Calculated properties

InHF in C2/m; r2SCAN+rVV10; field gradient Vzz (In): -6.88 ×10²¹ V/m²; field gradient's asymmetry (In): 0.75; quadrupole coupling size (In): 128 MHz; highest NQR line (In): 20.4 MHz; field gradient Vzz (H): 3.09 ×10²¹ V/m²; field gradient's asymmetry (H): 0.00
ZnAu12Pd3 in P4/mmm; r²SCAN; states at the Fermi level per eV per atom of its element (Pd 4d): 0.24; states at the Fermi level per eV per atom of its element (Au 5d): 0.13; states at the Fermi level per eV per atom of its element (Zn 3d): 0.003
Ti2Co2CuAl5 in P4/mbm; r²SCAN; width of hyperbolic range: 0.00 eV; mean interband ε2 from 800 to 2500 nm: 46
SrBa2Li4P4 in Immm; r²SCAN; field gradient Vzz (Li): 0.081 ×10²¹ V/m²; field gradient's asymmetry (Li): 0.40; quadrupole coupling size (Li): 0.079 MHz; highest NQR line (Li): 0.040 MHz; field gradient Vzz (Ba): 4.66 ×10²¹ V/m²; field gradient's asymmetry (Ba): 0.67
NpI2Br2 in P2/m; HSE; theoretical band gap: 1.69 eV
PuRb5O6 in C2/m; r²SCAN; magnetisation: 0.048 T
PuY2LaO8 in Cmmm; HSE; theoretical band gap: 2.14 eV
Al4NiGd in Cmcm; r²SCAN; electrons per atom (filled shells, Gd 5d): 2.5; band centre from the Fermi level (filled shells, Gd 5d): -2.53 eV; electrons per atom (filled shells, Gd 4f): 7.0; band centre from the Fermi level (filled shells, Gd 4f): -5.14 eV; electrons per atom (filled shells, Ni 3d): 8.9; band centre from the Fermi level (filled shells, Ni 3d): -2.58 eV
V3CP in Cmcm; r²SCAN; resistivity times mean free path along worst axis: 20.7 ×10⁻¹⁶ Ω m²
Ta2Ni2Ru in P4/mbm; r²SCAN; field gradient Vzz (Ta): 1.87 ×10²¹ V/m²; field gradient's asymmetry (Ta): 0.39; quadrupole coupling size (Ta): 143 MHz; highest NQR line (Ta): 30.2 MHz; field gradient Vzz (Ni): 8.44 ×10²¹ V/m²; field gradient's asymmetry (Ni): 0.46
Ga2Si2O7 in P21/c; r2SCAN + SOC; valence spin splitting: 0.00 meV; valence spin splitting coefficient α: 0.00 eV Å; conduction spin splitting: 0.00 meV; conduction spin splitting coefficient α: 0.00 eV Å
VRb2Cl3F in Immm; r2SCAN+U+rVV10 shifted to the HSE06 gap; refractive index at long wavelengths: 1.64; electronic permittivity: 2.71; refractive index at 589 nm: 1.66; birefringence at long wavelengths: 0.057; birefringence at 589 nm: 0.062; Abbe number: 51